Computed values

Calculations on tungsten-doped rutile GeO$_{2}$ (P42/mnm), 6.25% Ge-site substitution, 2.2×10²¹ cm⁻³ (periodic neutral doping, host r2SCAN lattice, site symmetry 2/m 2/m 2/m, without spin-orbit coupling) with r²SCAN (remark: not checked against measurements; another form is close in energy, and other methods may prefer it; dopant states pin the Fermi level, so the carrier count is an estimate) yield a shift of the valence band edge on doping (aligned at the host's cores) of -0.044 eV, a spectral weight kept by the valence band edge of 99 %, a share of the valence band edge on W of 0.1 %, a spin splitting of the valence band edge (minority minus majority) of 0.017 eV, a shift of the conduction band edge on doping (aligned at the host's cores) of 0.250 eV and a spectral weight kept by the conduction band edge of 92 %. With r²SCAN, we obtain for AlP (F-43m) with a substitutional carbon concentration of 1.5×10²¹ cm⁻³ (6.25% of the aluminum sublattice) (regularly spaced neutral dopants, constrained to the pristine r2SCAN cell, no SO coupling) (remark: not checked against measurements) a shift of the valence band edge on doping (aligned at the host's cores) of 0.068 eV, a spectral weight kept by the valence band edge of 94 %, a share of the valence band edge on C of 0.8 %, a spin splitting of the valence band edge (minority minus majority) of 0.025 eV, a shift of the conduction band edge on doping (aligned at the host's cores) of 0.002 eV and a spectral weight kept by the conduction band edge of 92 %.